MoCo3Si5 (I-4m2), neutral Co interstitial, 36-atom cell; hybrid DFT (HSE06); average DOS within approximately ±0.4 eV of the Fermi level 0.125 states/eV per atom
La2NiN2 (I4/mmm, no. 139), neutral N vacancy defect (VN), supercell size: 25 atoms; SG4; average DOS within approximately ±0.4 eV of the Fermi level 0.422 states/eV per atom
tetragonal Nb4N3, Cl substitutional on N (ClN) (site 1 of 2), substitution level 1/15; hybrid DFT (HSE06); average DOS within approximately ±0.4 eV of the Fermi level 0.304 states/eV per atom
Fe2RhAu (P4/mmm, no. 123), Cu substitutional on Au (CuAu), substitution level 1/8; vdW-DF2; average DOS within approximately ±0.4 eV of the Fermi level 0.922 states/eV per atom; spin polarization ratio near the Fermi energy -32.52 %; net spin magnetic moment per cell 50.97 μB; largest single-site spin moment (m_max) 2.775 μB
L12 AuCu3 (Pm-3m), In substituting for Cu, 4.17% In; DFT (r2SCAN); average DOS within approximately ±0.4 eV of the Fermi level 0.294 states/eV per atom
TaNb2Mo3 (Pmma, no. 51); DFT-PBEsol; average DOS within approximately ±0.4 eV of the Fermi level 0.718 states/eV per atom
Zr4InGe (P4/mcc, no. 124), neutral In-on-Zr antisite (InZr), supercell size: 24 atoms; hybrid DFT (HSE06); average DOS within approximately ±0.4 eV of the Fermi level 0.580 states/eV per atom
MgHf2In (P4/mmm, no. 123); hybrid DFT (HSE06); average DOS within approximately ±0.4 eV of the Fermi level 0.654 states/eV per atom
BaPd3Ga2 (P6/mmm), Au substituting for Pd, 1 in 18; hybrid DFT (HSE06); average DOS within approximately ±0.4 eV of the Fermi level 0.288 states/eV per atom
Zr5Te6 (P-3m1, no. 164), Br substitutional on Te (BrTe) (site 3 of 3), substitution level 1/18; DFT (r2SCAN); average DOS within approximately ±0.4 eV of the Fermi level 0.553 states/eV per atom
Nb2C (P-3m1, no. 164), Ga substitutional on Nb (GaNb), substitution level 1/18; MS0; average DOS within approximately ±0.4 eV of the Fermi level 0.405 states/eV per atom
ZrIrSn (P-62c, no. 190), In substitutional on Sn (InSn), substitution level 1/12; hybrid DFT (HSE06); average DOS within approximately ±0.4 eV of the Fermi level 0.259 states/eV per atom